Simulation summary

Calculations on gaseous Co(SiH3)(CO)⁺ (doublet, rearranged, cation of: carbonyl(silyl)cobalt) with ωB97M-V//ωB97X-D3(BJ) (remark: spin-contaminated) yield an electronic energy of the S = 3/2 state relative to the S = 1/2 state of 0.35 eV.
With r2SCAN+rVV10//rev-vdW-DF2, we obtain for the reaction Al(CH3CH(CH2)CH3)(iPr-amd)* → Al(CH3CH(CH2)CH3)* + iPr-amd* on Al/Cu-terminated θ-CuAl2(101) (iPr-amd: N,N'-diisopropylacetamidinate) (remark: the same calculation in rev-vdW-DF2 missed its lab check; the barrier may be too low, as DFT didn't follow the whole path) a transition-state energy relative to the adsorbed reactant of 1.30 eV.
Calculations on Co substitution for Ti at the (113) TB of C54 TiSi2 (1 solute atom per 0.72 nm², axes chosen with a < b < c) with RPBE (remark: not checked against measurements) yield a ΔE_seg for the lowest-energy segregation site, bulk TiSi2 substitutional reference (negative = attractive) of -1.60 eV.
With r2SCAN+rVV10, we obtain for a C atom (in C2H4; bonded to 2 H and C, and to Si of the surface; one of 2 alike) of reacted C2H4 (inserted into a surface Si-Si bond) on F–Si(100)(2×1) with one Si–F bond per dimer atom (surface coverage 0.85 nm⁻²) (remark: other products may be lower) a d_C-H of 1.10 Å, a carbon–carbon bond length of 1.53 Å, a r(C_ads–Si_surf) of 1.88 Å and a vertical offset Δz from the highest non-H atom of the pre-adsorption surface of 0.1 Å.
Calculations on an As–vacancy defect pair (As_Ge–Vac_Ge) in diamond-cubic Ge (space group No. 227) (spin magnetic moments of 1 and 0 μB in charge states 0 and -1, respectively) with HISS (remark: the spin is unsure) yield a mass-weighted displacement ΔQ between charge states 0 and -1 of 3.45 amu^½ Å and a largest atom displacement on changing charge state, 0/-1 of 0.31 Å.
Calculations on a bilayer of GaSe-type Ga2SSe (Se-Ga-Ga-S from the bottom) on GaSe-type Ga2SSe (S-Ga-Ga-Se from the bottom) in AbbA AbbA stacking (site letters run upward through the stack, cations lowercase and anions uppercase) with r2SCAN+rVV10 (remark: not checked against measurements) yield a ΔE vs. AbbA BccB stacking of 60.72 meV per unit cell and an interlayer spacing d (between the facing atomic planes) of 3.940 Å.
Calculations on the reaction Si3H8* → SiH3SiH2* + SiH3* on Si-terminated NbSi2(10-12) precovered with 9.1 Cl per nm² (1.53 nm² cell) with harmonic transition-state theory on optB88-vdW//rev-vdW-DF2 (remark: the same calculation in rev-vdW-DF2 missed its lab check on clean surfaces' barriers; the layer has a lower arrangement that the search missed; the surface itself rearranges; the layer rearranges into a higher form than its reference, and a lower one may exist; the search may have missed a lower arrangement of the layer; may include a further rebuilding of the surface; getting through the layer probably has a higher barrier; only an estimate, as no saddle converged) yield a log₁₀ of the reaction probability per gas-surface collision at 300 °C, without blocking by the layer of -17.8.
Calculations on the recoil ejection of H from the surface of Si0.5Ge0.5(100)-(2×1), with one H on each dimer atom, then modified (added HF: 3.3 per nm²) (kick along the outward normal to the H atom, which has 1 H-Ge bond to the surface and lies 1.79 Å below the highest atom, 1.22 nm² cell at 0 K) with r2SCAN molecular dynamics (remark: not checked against measurements) yield an estimated residual outward kinetic energy of H after escape, for a recoil energy of 3.356 eV of 0.09 eV and an estimated residual outward kinetic energy of H after escape, for a recoil energy of 4.77 eV of 1.53 eV.
Calculations on one impact of a neutral 5 eV Cl atom on free monolayer of h-BN (normal incidence, aim point 0.1 Å from the highest-lying B, line–atom distances 0.10 Å (B, at top) and 1.38 Å (N, at top), 0 K, depth = distance below the highest host atom, negative when above) with r2SCAN molecular dynamics (remark: one trajectory, not a mean) yield a projectile kinetic energy E_k at time 118.5 fs of 0.50 eV.
Calculations on N diffusion along the Σ11 (113)[1-10] symmetric tilt grain boundary in fcc Ag with r2SCAN (remark: this method missed its lab check) yield an energy change on segregation from the lowest-energy site in bulk Ag (negative if energetically favourable) of -0.37 eV.
Calculations on an extra Rh atom in amorphous AlN (charge 0, mean over cells) with HSE06 on r2SCAN geometries (remark: not checked against measurements; a learned potential made the glass) yield an E_m for migration 10 Å away from the lowest-energy site of 3.23 eV.
Calculations on the protonolysis reaction ZrCl4(g) + HBr(g) → ZrBrCl3(g) + HCl(g) with ωB97M-V//ωB97X-D3(BJ) yield an Eckart transmission coefficient for the highest-energy transition state at 100 °C of 1.1, an Eckart transmission coefficient for the highest-energy transition state at 200 °C of 1.1, an Eckart transmission coefficient for the highest-energy transition state at 300 °C of 1 and an Eckart transmission coefficient for the highest-energy transition state at 400 °C of 1.
With RPBE//rev-vdW-DF2, we obtain for the reaction SiH3Cl* → SiH3* + Cl* on Si-terminated tetragonal MoSi2(112) precovered with 5.6 I per nm² (1.24 nm² cell) (remark: the barrier may be too high, as the path starts above the reactants' lowest state; the surface itself rearranges; the layer rearranges into a higher form than its reference, and a lower one may exist; the search may have missed a lower arrangement of the layer; it binds differently on the clean surface) a ΔE_a,app (covered − clean), with gas-phase reference states of 2.03 eV.
With transition-state theory on RPBE with r2SCAN+rVV10's prefactor, we obtain for one Au adatom at the A step of Ir(111), the step with a square microfacet (remark: the same calculation in r2SCAN+rVV10 missed its lab check on barriers; only a scale, as the barrier is under 3 kT) an adatom jump rate per path on the terrace at 400 °C of 1.1e+11 s⁻¹.
With RPBE at r2SCAN's lattice, we obtain for Zn on Ga's site next to interstitial H in zinc-blende GaAs (space group F-43m) (charge 0, C3v symmetry, local vibrational mode: the highest of 2, mainly a stretch of As-H) (remark: rough, as the stretch pulls hard on its neighbours) a vibrational wavenumber in the harmonic approximation using a cell with 64 sites and a single k point of 2138 cm-1.
Calculations on an O vacancy near the interface of m-HfO2(001) on a-SiO2 (0.8 Å from interface 2 on the m-HfO2 side, 2-fold Hf-coordinated site) with HSE06 (remark: one site in one model; a lower state of another sort isn't counted; this method missed its lab check) yield an effective correlation energy U_eff at charge state +1 of 0.55 eV.
Calculations on a C–C defect pair (C_N–C_N) in sinoite (Si2N2O) (charge 0, spin 1, about C1 symmetry, nucleus: Si with 1 O at 1.62 Å, 2 N at 1.72 to 1.73 Å and 1 C at 1.80 Å, 4.15 Å from the atom with the most spin) with HSE06 (remark: the isotropic part lacks core polarization) yield an isotropic ²⁹Si hyperfine parameter A_iso of 17.6 MHz and an A_dip(²⁹Si) (A∥ = A_iso + 2A_dip) of -0.64 MHz.
With HSE06 on r2SCAN geometries, we obtain for an O atom (bonded to 1 In and 2 Ga; 2.77 Å from the defect) at an O vacancy (charge 0; the missing O was bonded to 2 In and 2 Ga; nearest metals Ga at 1.6 Å, In at 2.0 Å, In at 2.2 Å, Ga at 2.2 Å and Zn at 3.5 Å) in amorphous In-Ga-Zn oxide (In:Ga:Zn = 2:3:1) (remark: such values missed their lab check; a learned potential made the glass) an electric quadrupole coupling constant C_Q of the O-17 nucleus of 3.87 MHz.
Calculations on the ligand transfer F* + SiCl4 → Cl* + SiFCl3, which hands Cl to a top Zr atom (originally bonded to 6 F; already with 1 Cl in place of as many F) on ZrF4(100) in the β phase (cell area 1.54 nm²) with r2SCAN+rVV10 yield a length of the Cl–Zr bond formed in the reaction, in the product geometry of 2.63 Å.
Calculations on an O atom (of a hydroxyl; neighbours Zn at 2.03 Å (which has 4 O), Zn at 2.11 Å (5 O), In at 2.18 Å (6 O); H at 0.983 Å; 0.98 Å from the defect) at interstitial H (charge +1; as a hydroxyl; nearest metals In at 2.5 Å, Zn at 2.5 Å, Zn at 2.5 Å, Ga at 2.9 Å and In at 3.2 Å) in a-In–Ga–Zn–O with cation ratio In:Ga:Zn = 1:1:2 with r2SCAN with half a core hole (remark: such values missed their lab check; a learned potential made the glass) yield an oxygen K-edge absorption threshold shift ΔE relative to the same atom in the absence of the defect of 2.29 eV and an O K-edge XAS spectral centroid relative to that of the same atom in the absence of the defect of 1.04 eV.
With LAK on r2SCAN geometries, we obtain for an In atom (with a share of the trapped electrons; neighbours O at 2.13, 2.20, 2.20 and 2.52 Å; nearest metal In at 2.96 Å; 4.1 Å from the defect) at an O vacancy holding one H (charge -1; as H on metal; the missing O was bonded to 1 In, 1 Ga and 1 Zn; nearest metals Ga at 1.8 Å, Zn at 2.5 Å, In at 2.6 Å, Zn at 3.0 Å and In at 3.5 Å) in a-In–Ga–Zn–O with cation ratio In:Ga:Zn = 4:2:3 (remark: such values missed their lab check, which had only other elements; a learned potential made the glass; it may ionize in a larger cell; metals trap two of the electrons, and in HSE06 such forms are almost never as stable as charge +1) a ¹¹⁵In quadrupolar coupling constant C_Q of -217 MHz and an EFG tensor asymmetry of 0.53.
With r2SCAN, we obtain for Na on Pb's site in PbZrO3 (space group Pbam) (on the 4h site with 8 O neighbours at a mean 2.73 Å) a d_NN(Na–O) at q = -1 of 2.53 Å and a Na displacement from the ideal lattice site, charge state -1 of 0.08 Å.
With PBE0-D3(BJ)/SMD//B3LYP-D4, we obtain for aqueous etching of the Si–O linkage of the cluster Si(OH)3-OC2H5, a model of deposited SiO2, by HF (associative pathway, 3 additional explicit waters, etchant concentration 1 mol/L) (remark: this method missed its lab check; the change with temperature is unreliable) a log₁₀(k_TST/s⁻¹) per bond (80 °C, [etchant] = 1 M) of 1.2.
Calculations on an In atom (bonded to 5 O; to 6 O without the defect; 3.13 Å from the defect) at an O vacancy with one H 2.8 Å away (charge -1; as H on metal; the missing O was bonded to 1 In, 1 Ga and 2 Zn; the metals nearest to the vacant site are Ga at 1.5 Å, In at 1.8 Å, Zn at 2.7 Å, Zn at 2.9 Å and Zn at 3.0 Å) in a-In–Ga–Zn–O with cation ratio In:Ga:Zn = 3:1:2 with HSE06 on r2SCAN geometries (remark: such values missed their lab check, which had only other elements; a learned potential made the glass; it may ionize in a larger cell; metals trap two of the electrons, and in HSE06 such forms are almost never as stable as charge +1) yield a ¹¹⁵In quadrupolar coupling constant C_Q of -457 MHz.
With transition-state theory on rev-vdW-DF2//r2SCAN+rVV10, we obtain for the etch step HF(g) → F (on 1 In) + H (on 1 As) (HF splitting its H-F bond, starting over In and As) on clean (110) facet of InAs (in-plane cell area of 1.57 nm²) (remark: not checked against measurements) a common logarithm of the rate in s⁻¹ per empty site for crossing the barrier from the gas at 1 Torr and 250 °C of 4.7, a common logarithm of the rate in s⁻¹ per empty site for crossing the barrier from the gas at 1 Torr and 600 °C of 4.1, a log10 of the forward rate constant (s⁻¹) at 25 °C, starting from the adsorbed reactant of 7.9, a log10 of the forward rate constant (s⁻¹) at 250 °C, starting from the adsorbed reactant of 9.8 and a log10 of the forward rate constant (s⁻¹) at 600 °C, starting from the adsorbed reactant of 10.9.
With r2SCAN+rVV10//rev-vdW-DF2, we obtain for the decomposition of adsorbed TiI4 to adsorbed TiI3 and adsorbed I on aluminum-terminated Al3Ti(110) with 17.1 preadsorbed aluminum atoms per square nanometer (A = 1.4 nm²) (remark: the same calculation in rev-vdW-DF2 missed its lab check on clean surfaces' barriers; the saddle has no imaginary mode on a rigid slab) a saddle-point energy with respect to the gaseous reactant of -1.83 eV and a ΔE_a,app (covered − clean), with gas-phase reference states of 0.80 eV.
Calculations on an O atom (bonded to 1 H at 1.02 Å and 2 Al at 1.75 to 1.81 Å; bonded to the added H; 3.6 Å into the amorphous Al2O3 from the interface) at interstitial H (charge +1; 4.1 Å into the amorphous Al2O3 from the interface) in a stack of a-Al2O3 on a-In3GaZn2O8 with PBEsol ΔSCF on HSE06 geometries (remark: atoms' shifts narrowly missed their lab check; one small model of the interface; includes a wider rearrangement of the stack) yield an O 1s core-level shift with respect to the mean binding energy in the interior of a-Al2O3 without the defect of 1.22 eV, an initial-state part of ΔE_B(O 1s) w.r.t. the mean E_B of interior sites in amorphous Al2O3 with the defect absent of 0.88 eV and a core-hole screening part of the oxygen 1s XPS peak shift from the mean position inside the defect-free amorphous Al2O3 layer of 0.34 eV.
Calculations on a substitutional Be impurity at the N site (Be_N) in TaN (space group No. 189) (chemical potentials bounded by the elemental phases or spontaneous vacancy formation, competing compounds not considered) with optB86b-vdW on r2SCAN geometries (remark: not checked against measurements; may not be converged with the cell's size) yield a defect formation energy of dissolved Be, Ta-rich chemical potentials, bulk Be reference of 2.48 eV and a defect formation energy of dissolved Be, N-rich chemical potentials, bulk Be reference of 5.17 eV.
Calculations on gaseous PdF3 (name: palladium trifluoride) with G0W0@ωB97X-D3(BJ)//ωB97X-D3(BJ) (remark: not checked against measurements) yield an electron binding energy of occupied level 7, numbered downward from the highest with degenerate levels taken together of 15.3 eV, an electron binding energy of occupied level 8, numbered downward from the highest with degenerate levels taken together of 15.5 eV, an electron binding energy of occupied level 9, numbered downward from the highest with degenerate levels taken together of 15.7 eV, an electron binding energy of occupied level 10, numbered downward from the highest with degenerate levels taken together of 15.9 eV, an electron binding energy of occupied level 11, numbered downward from the highest with degenerate levels taken together of 16.4 eV and an electron binding energy of occupied level 12, numbered downward from the highest with degenerate levels taken together of 17.3 eV.
With PBEsol on r2SCAN geometries, we obtain for In migration by the vacancy mechanism in MoN (space group Pnma) (on Mo's site, paired with a vacancy of Mo, axes b < c < a) (remark: not checked against measurements; the perfect host can distort, which makes this less sure; a structure wasn't relaxed in its final electronic state) an E_b(solute–vacancy), with E_b > 0 for attraction of 0.85 eV.
Calculations on Ga on Al's site next to interstitial H in alpha-Al2O3 (space group R-3c) (net spin 1 μB at charge -2 and 0 μB at charge -3, in a metastable form at charge -3) with HSE06 (remark: the pair isn't bound at some charges) yield a (2−/3−) triple acceptor level above the valence band of 8.04 eV and a (2−/3−) triple acceptor level below the conduction band of 0.08 eV.
Calculations on the aqueous equilibrium [TiO(H2O)5]²⁺ + C6H6O ⇌ [Ti(C6H5O)(OH)(H2O)4]²⁺ + H2O (ligand, in any protonation state: phenolate) with LC-ωPBE-D3(BJ)/SMD//B3LYP-D4 with no outer waters (remark: not checked against measurements, and ωB97M-V/SMD's mean absolute error on binding constants is 9.3 log units) yield a logarithmic equilibrium constant log K at 25 °C of -3.8.